When K₂TiNbO₆ (space group P4mm) is calculated with HSE03, the largest atomic spin magnetic moment is 0.452 μ_B.
We ran HSE06 on Zr substituting for Ca in Sr5Ca (space group Pmmn) (1 in 4) and found that its largest atomic spin magnetic moment is 1.446 μ_B.
We ran MVS on Na₂MnGeO₄ (space group Pc) and found that its largest atomic spin magnetic moment is 4.478 μ_B.
When Ba₃CaFe₂O₉ (space group P3̄m1) is calculated with PBEsol+SOC, the largest atomic spin magnetic moment is 2.215 μ_B and the largest orbital moment magnitude on any atom is 0.002 μ_B.
We ran r²SCAN on Cr₄NiGaS₈ (space group I4̄m2) and found that its largest atomic spin magnetic moment is 2.873 μ_B.
We ran HSE06 on NiAlS2 (space group I-42d) and found that its largest atomic spin magnetic moment is 0.925 μ_B.
When a (110) slab of LiBa₂RuO₆ (space group Fm3̄m) (8.5 Å slab) is calculated with HISS, the largest atomic spin magnetic moment is 0.791 μ_B.
We ran HSE06 on the (11-20) surface of ilmenite NiTiO3 (space group R-3) (5.0 Å film) (remark: not the ground state) and found that its largest atomic spin magnetic moment is 1.732 μ_B.